## Y6CoRh (Pmn21)
r2SCAN results
calculated VBM–CBM gap: 0.00 eV

## Ge2 Sb1 Se3 (No. 11)
HSE06 results
calculated VBM–CBM gap: 0.00 eV